First-principles data

TaIrNi4 in #216; LDA; computed bandgap energy: 0.00 eV